Computed values

compound & space group & method & excess enthalpy over a mechanical mixture of I-42m Cu$_{2}$CdSnTe$_{4}$ and I-42m Cu$_{2}$CdSnS$_{4}$ [meV atom⁻¹] \\
\hline
Cu2CdSnTe2S2 & Fmm2 & r2SCAN+rVV10 & 45.45 \\